formula & symmetry & case & functional & remark & result \\
\hline
Mn2FeSi & F-43m & - & HSE06 hybrid DFT & not the ground state; doubtful & minimum optical phonon frequency ω$_{min}$ at the Γ point (imaginary modes negative) 153.6 cm^-1 \\
MgInAlO$_4$ & R3m & +3% uniaxial strain parallel to [0001] & r2SCAN meta-GGA & - & minimum optical phonon frequency ω$_{min}$ at the Γ point (imaginary modes negative) 121.6 cm^-1; lattice thermal conductivity (κ$_{xx}$ + κ$_{yy}$ + κ$_{zz}$)/3 at 300 K 26.34 W m-1 K-1; phonon thermal conductivity perpendicular to the c-axis at 300 K 30.77 W m-1 K-1; c-axis κ$_{lat}$ at 300 K 17.50 W m-1 K-1; directionally averaged lattice thermal conductivity at 300 K without isotope scattering 26.54 W m-1 K-1 \\
CsRbThPbS$_4$ & P2/m & - & r2SCAN meta-GGA & - & minimum optical phonon frequency ω$_{min}$ at the Γ point (imaginary modes negative) 40.24 cm^-1 \\
MgY$_2$Sc & P4/mmm & - & PET-MAD-S 1.6 (machine-learned potential) & - & minimum optical phonon frequency ω$_{min}$ at the Γ point (imaginary modes negative) 87.44 cm^-1 \\